[r2SCAN+rVV10] La2GdO4Cl [P4/mmm]: theoretical density = 6.11 g/cm^3, decomposition energy (negative if stable) = 108 meV per atom, E_coh = 6.76 eV atom⁻¹
[r2SCAN+D4] TaTeSe [C2/m]: theoretical density = 8.69 g/cm^3, DOS(E_F) = 0.476 per eV per atom
[r2SCAN meta-GGA] HfCu2Si2 [I4/mmm], no spin: theoretical density = 8.57 g/cm^3, E_coh = 5.09 eV atom⁻¹, DOS(E_F) = 0.209 per eV per atom
[DFT (PBE)] BaPbTi2O6 (barium lead titanium oxide) [I4mm]: theoretical density = 6.28 g/cm^3, decomposition energy (negative if stable) = 9 meV per atom, E_coh = 6.12 eV atom⁻¹
[r2SCAN meta-GGA] NaVO3 (sodium vanadium oxide) [R3c]: theoretical density = 3.78 g/cm^3, decomposition energy (negative if stable) = 64 meV per atom, E_coh = 5.29 eV atom⁻¹ [observed: NaVO3 (β, metamunirite, Pnma): density = 2.92 g/cm³ (calculated from unit cell, X-ray)]
[r2SCAN meta-GGA] YF3 (yttrium fluoride) [P6_3/mmc]: theoretical density = 5.25 g/cm^3 [observed: YF3 (Pnma): density = 5.07 g/cm³]
[DFT (PBE)] Li2CuO5 (lithium copper oxide) [Amm2]: theoretical density = 3.27 g/cm^3, decomposition energy (negative if stable) = 86 meV per atom, E_coh = 3.63 eV atom⁻¹, DOS(E_F) = 0.15 per eV per atom
[DFT (PBE)] V-Re compound V3Re5 [Cmmm]: theoretical density = 15.74 g/cm^3, decomposition energy (negative if stable) = 51 meV per atom, E_coh = 7.13 eV atom⁻¹, DOS(E_F) = 0.84 per eV per atom
[r2SCAN+U+rVV10] Fe2OCl4 [C2/m]: theoretical density = 2.29 g/cm^3, decomposition energy (negative if stable) = 113 meV per atom
[r2SCAN meta-GGA] Ho3Hg [P63/mmc]: theoretical density = 10.73 g/cm^3, DOS(E_F) = 0.75 per eV per atom
[r2SCAN meta-GGA] Rh3Pb2S2 (rhodium lead sulfide) [R-3m]: theoretical density = 9.76 g/cm^3, DOS(E_F) = 0.49 per eV per atom [observed: density = 9.85 g/cm³ (rhodplumsite)]
[r2SCAN+rVV10] KMn2NS [I4mm]: theoretical density = 3.63 g/cm^3, decomposition energy (negative if stable) = 190 meV per atom, E_coh = 3.95 eV atom⁻¹
[r2SCAN meta-GGA] Nb-Mo-Al-Sn compound Nb3Mo3AlSn [R3]: theoretical density = 8.75 g/cm^3, decomposition energy (negative if stable) = 31 meV per atom, E_coh = 5.59 eV atom⁻¹, DOS(E_F) = 0.49 per eV per atom
[r2SCAN meta-GGA] MgFeO(AsO4) [C2/c]: theoretical density = 4.13 g/cm^3, decomposition energy (negative if stable) = 48 meV per atom, E_coh = 4.82 eV atom⁻¹
[r2SCAN meta-GGA] La-Ni-Al compound La13Ni2Al4 [Immm]: theoretical density = 5.56 g/cm^3, E_coh = 4.09 eV atom⁻¹, DOS(E_F) = 1.097 per eV per atom
[r2SCAN meta-GGA] AgCuO2 (silver copper oxide) [C2/m]: theoretical density = 7.03 g/cm^3, decomposition energy (negative if stable) = 28 meV per atom, E_coh = 3.59 eV atom⁻¹
[r2SCAN meta-GGA] AgTcCl6 (silver technetium chloride) [P-1]: theoretical density = 3.72 g/cm^3, decomposition energy (negative if stable) = 13 meV per atom, E_coh = 2.91 eV atom⁻¹, DOS(E_F) = 0.40 per eV per atom
[r2SCAN+U] Ba4Fe3TiO12 [Im-3]: theoretical density = 6.31 g/cm^3, decomposition energy (negative if stable) = 47 meV per atom
[DFT (PBE)] K2Ni3S4 (potassium nickel sulfide) [Fddd]: theoretical density = 3.25 g/cm^3, decomposition energy (negative if stable) = -74 meV per atom, E_coh = 3.88 eV atom⁻¹
[r2SCAN+D4] P14S6 [Cm]: theoretical density = 2.04 g/cm^3
[DFT (PBE)] m-Ni4B3: theoretical density = 7.41 g/cm^3, decomposition energy (negative if stable) = -16 meV per atom, E_coh = 5.68 eV atom⁻¹, DOS(E_F) = 0.43 per eV per atom [observed: density = 7.43 g/cm³ (monoclinic, theoretical density)]
[DFT (PBE)] low-temperature orthorhombic NaCN [Pmmn]: theoretical density = 1.63 g/cm^3, decomposition energy (negative if stable) = 193 meV per atom, E_coh = 4.92 eV atom⁻¹ [observed: NaCN (Fm-3m): density = 1.6 g/cm³ (298 K)]
[r2SCAN+rVV10] KLiS (potassium lithium sulfide) [P4/nmm]: theoretical density = 2.04 g/cm^3, decomposition energy (negative if stable) = -51 meV per atom, E_coh = 3.32 eV atom⁻¹
[DFT (PBE)] NbBAs [P6_3/mmc]: theoretical density = 7.30 g/cm^3, decomposition energy (negative if stable) = 1189 meV per atom, E_coh = 4.85 eV atom⁻¹, DOS(E_F) = 0.69 per eV per atom